First-principles data

When Mg4La2NdPd4 [Immm] (on the lattice of Mg4La2NdAg4) is calculated with DFT-PBEsol (remark: doubtful: the run may have ended in a false, metastable or unconverged electronic or spin state), the DOS within ~0.4 eV of EF is 1.447 states/eV per atom and the spin polarization around the Fermi energy is 57.93 %.